When orthorhombic B2Li2S5 [No. 63] is calculated with DFT (PBEsol), the computed widest gap near the Fermi level is 2.259 eV and the computed gap between filled and empty levels is 2.259 eV.
We ran r2SCAN meta-GGA on the (10-10) surface of Mg2Eu [P63/mmc] (10.8 Å film) and found that its work function is 2.9 eV.
We ran BEEF-vdW on a cubic AsAuBi(001) slab [No. 198] (6.6-Å-thick slab) and found that its computed band gap is 0.2 eV.
We ran rMS-RPBEl on a Br_Se center (site 3 of 8) in trigonal Hf2Se8SnZr [No. 156] (1 of 24 replaced) (remark: doubtful: the moment doesn't fit the electron count, so bands are partly filled on this k-mesh) and found that its net spin moment of the cell is 0.605 μB and its largest spin moment on one atom is 0.107 μB.
When a neutral V_Ga center in monoclinic GaLa4Sb [No. 15] (24 atoms/cell) is calculated with HSE06 hybrid DFT, the density of states within about 0.4 eV of the Fermi level is 0.898 states/eV per atom.
We ran HSE06 hybrid DFT on a Si_S center in tetragonal copper zinc tin sulfide (Cu2ZnSnS4) [No. 82] (1 of 16 replaced) (remark: doubtful: the cell isn't fully relaxed) and found that its computed widest gap near the Fermi level is 0.261 eV and its computed gap between filled and empty levels is 0.124 eV.
When a Sn_Sb center in rhombohedral Al6As5Sb [No. 146] (1 of 4 replaced) is calculated with B1WC, the largest spin moment on one atom is 0.133 μB.
We ran DFT (PBEsol) on a hexagonal ClHNiO(11-20) slab [No. 186] (8.3-Å-thick slab) and found that its surface energy is 0.5 J/m².
When trigonal F6Tl2Zr [No. 164] is calculated with HSE06 hybrid DFT, the lattice constant a is 6.232 Å, the lattice constant c is 4.922 Å, the density is 6.159 g/cm³, the mean distance to the nearest neighbour is 2.194 Å and the shortest distance between two atoms is 2.016 Å.
When orthorhombic Ag2CdCu3 [No. 65] is calculated with MACE-MPA-0 (machine-learned potential) (remark: doubtful: it relaxed to a cell whose proportions differ from the given one's by over 8%), the highest zone-centre vibration of the computed cell is 180.3 cm⁻¹.
When a neutral V_Ru center in cubic CoGeRuTi [No. 216] (32-atom supercell, referenced to the pure elements) is calculated with PET-OMat-S (machine-learned potential), the formation energy is 0.7 eV.
When an orthorhombic Bi2LaSb2(001) slab [No. 63] (9.5-Å-thick slab) is calculated with DFT (PBEsol) (remark: doubtful), the density of states within about 0.2 eV of the Fermi level is 0.357 states/eV per atom.
When tetragonal Ag2AuIn [No. 139] is calculated with r2SCAN+SOC, the density of states within about 0.2 eV of the Fermi level is 0.290 states/eV per atom and the mean Fermi velocity is 11.58 10⁵ m/s.
We ran r2SCAN+SOC on a tetragonal LaSiZn(110) slab [No. 109] (6.0-Å-thick slab) and found that its density of states within about 0.2 eV of the Fermi level is 0.535 states/eV per atom.
When tetragonal Al7Co3Ni4 [No. 99] is calculated with PBEsol+DMFT, the largest lasting moment of a d shell in the paramagnet is 0.231 μB and the largest instantaneous moment of a d shell is 1.320 μB.
We ran PET-MAD-S 1.6 (machine-learned potential) on a tetragonal Bi2CuTi4(101) slab [No. 140] (8.7-Å-thick slab) and found that its surface energy is 1.5 J/m².
When a Cs_K center (next to 7 K and 4 P) in hexagonal AuK5P2 [No. 194] (1 of 30 replaced) is calculated with PET-MAD-S 1.6 (machine-learned potential), the substitution energy is 0.1 eV.
We ran r2SCAN meta-GGA on a Se_S center (site 2 of 3) in rhombohedral Cd3S3Te4Zn4 [No. 160] (1 of 9 replaced) and found that its lattice constant a is 4.244 Å, its lattice constant c is 73.64 Å, its mean distance from the doped site to its 4 nearest neighbours is 2.656 Å and its change in volume per atom is 0.645 %.
When an In_Bi center (next to 8 Bi and 4 Sr) in tetragonal Bi6CaSr [No. 123] (1 of 24 replaced) is calculated with LAK (remark: doubtful), the density of states within about 0.4 eV of the Fermi level is 0.486 states/eV per atom.
When orthorhombic InLa3Pt3Sn2 [No. 38] is calculated with DFT (PBEsol), the volume is 23 Å³ per atom.
When the (010) surface of Cd2Hg3STe4 [Cm] (9.0 Å film) is calculated with r2SCAN meta-GGA, the electron affinity is 4.1 eV.
When a neutral V_Mn center (11-fold site) in hexagonal Mn7P4 [No. 187] (33 atoms/cell) is calculated with HSE06 hybrid DFT, the density of states within about 0.4 eV of the Fermi level is 0.319 states/eV per atom, the spin polarisation near the Fermi level is -17.97 %, the net spin moment of the cell is 55.76 μB and the largest spin moment on one atom is 4.080 μB.
We ran r2SCAN+D3(BJ) on a Sc_Hf center (10-fold site) in tetragonal Hf3Te2 [No. 139] (1 of 15 replaced) and found that its substitution energy is 0.1 eV.
We ran HSE06 hybrid DFT on an orthorhombic NbPRu(010) slab [No. 62] (7.4-Å-thick slab) and found that its computed band gap is 0.0 eV.